Calculated properties

r2SCAN+rVV10 gives La2FeRhTe6 in P2/c a calculated bandgap energy of 0.00 eV.